Within HSE, Zr substituting for Nb (8-fold site) in Nb3Ru4In in R-3m (1 in 12) is found to have an average DOS within approximately ±0.4 eV of the Fermi level of 0.675 states/eV per atom. The neutral point defect Hᵢ in Y₂Pt₅Cu₅ in Pmmm, #47 (pure-element reservoirs, 24-atom supercell) was studied in GGA-PBEsol, where its formation energy E_f equals 0.2 eV.